Simulation summary

Rb3KS2 in P-4m2 / PET-MAD-S 1.6 (machine-learned potential) / bulk modulus B_0: 18 GPa
CuAgCdSiSe2Te2 in P1 / MACE-MPA-0 (machine-learned potential) / bulk modulus B_0: 44 GPa
F3 N1 Sr3 in Pm-3m, #221 / optPBE-vdW / bulk modulus B_0: 60 GPa
Al1 Hf1 Ni6 in P4/mmm, #123 / PET-OMat-S (machine-learned potential) / bulk modulus B_0: 185 GPa
Ir1 Ni1 Si4 in R-3m, #166 / PBEsol / bulk modulus B_0: 176 GPa
Cd1 Pb6 Se7 in I4/mmm, #139 / GFN1-xTB (tight binding) / bulk modulus B_0: 81 GPa
Cr5 Ta1 in P6/mmm, #191 / HSE06 / bulk modulus B_0: 259 GPa
Al5 As3 In1 Sb3 in P3m1, #156 / PBEsol / bulk modulus B_0: 59 GPa
Ba1 Ca3 Mg1 Te5 in Cm, #8 / r²SCAN / bulk modulus B_0: 35 GPa
Au2 Sn1 Ti1 in P4/mmm, #123 / HSE06 / bulk modulus B_0: 130 GPa
Al2 Ga1 Lu2 N5 in R-3m, #166 / SevenNet-l3i5 (machine-learned potential) / bulk modulus B_0: 210 GPa
Mn2RhB2 in Cmmm / PBEsol / bulk modulus B_0: 261 GPa
Al6 As4 P1 Sb1 in P3m1, #156 / PBEsol / bulk modulus B_0: 70 GPa
Al5 As4 B2 Sb3 in R3m, #160 / PBEsol / bulk modulus B_0: 69 GPa
Pd1 Te1 Y2 in R-3m, #166 / SevenNet-0 (machine-learned potential) / bulk modulus B_0: 66 GPa
Ca2 Mg1 Se3 in Immm, #71 / PBEsol / bulk modulus B_0: 55 GPa